{"formula": "Ca2Zn3O5", "sg": "R-3m", "xc": "PBEsol", "bulk modulus [GPa]": 151}
{"formula": "monoclinic SnIn2GeSe4", "sg": "#10", "xc": "HSE06", "bulk modulus [GPa]": 56}
{"formula": "tetragonal AuPtCa2", "sg": "#123", "xc": "HSE06", "bulk modulus [GPa]": 58}
{"formula": "hexagonal Sn5Sr", "sg": "#191", "xc": "HSE06", "bulk modulus [GPa]": 41}
{"formula": "tetragonal Au4Zn3Ca", "sg": "#123", "xc": "PET-MAD-S 1.6 (machine-learned potential)", "bulk modulus [GPa]": 88}
{"formula": "NbW3CN3", "sg": "P3m1", "xc": "PET-OMat-S (machine-learned potential)", "bulk modulus [GPa]": 344}
{"formula": "tetragonal Ag2AuZr", "sg": "#139", "xc": "PET-OMat-S (machine-learned potential)", "bulk modulus [GPa]": 117}
{"formula": "tetragonal zircon VBiO4", "xc": "r2SCAN", "bulk modulus [GPa]": 125, "experiment": "VBiO4 (C2/c): bulk modulus = 150 GPa"}
{"formula": "tetragonal Sn2Ca2SbP", "sg": "#99", "xc": "PET-MAD-S 1.6 (machine-learned potential)", "bulk modulus [GPa]": 41}
{"formula": "cubic Zn2AuTi", "sg": "#216", "xc": "PBEsol", "bulk modulus [GPa]": 138}
{"formula": "monoclinic Hf2PbSrS2O4", "sg": "#8", "xc": "PBEsol", "bulk modulus [GPa]": 74}
{"formula": "cubic ZnPdYLa", "sg": "#216", "xc": "SOGGA", "bulk modulus [GPa]": 74}
{"formula": "Sr8RuPt3", "sg": "Pm-3m", "xc": "r2SCAN", "bulk modulus [GPa]": 35}
{"formula": "monoclinic Sr2SbSnP", "sg": "#11", "xc": "PBEsol", "bulk modulus [GPa]": 34}
{"formula": "tetragonal Ti2Zr3Mg", "sg": "#123", "xc": "PBEsol", "bulk modulus [GPa]": 83}
{"formula": "orthorhombic ordered InTe0.5S0.5", "sg": "#31", "xc": "PET-OMAD-S (machine-learned potential)", "bulk modulus [GPa]": 28}
{"formula": "cubic Co7Ti", "sg": "#225", "xc": "MACE-MPA-0 (machine-learned potential)", "bulk modulus [GPa]": 185}
{"formula": "rhombohedral Pb2TlRbCl6", "sg": "#146", "xc": "PET-MAD-S 1.6 (machine-learned potential)", "bulk modulus [GPa]": 20}
{"formula": "trigonal TaVCN", "sg": "#157", "xc": "PET-OMat-S (machine-learned potential)", "bulk modulus [GPa]": 275}
{"formula": "orthorhombic InMgLiO3", "sg": "#44", "xc": "PBEsol", "bulk modulus [GPa]": 133}
{"formula": "orthorhombic Cu3W2MoTi3Hf3", "sg": "#44", "xc": "PET-MAD-S 1.6 (machine-learned potential)", "bulk modulus [GPa]": 145}
{"formula": "tetragonal CuPd2V", "sg": "#123", "xc": "LDA", "bulk modulus [GPa]": 218}
{"formula": "orthorhombic BiSbO4", "sg": "#36", "xc": "MACE-MPA-0+D3(BJ) (machine-learned potential)", "bulk modulus [GPa]": 117}
{"formula": "tetragonal RhLaMgSi2", "sg": "#119", "xc": "PBEsol", "bulk modulus [GPa]": 112}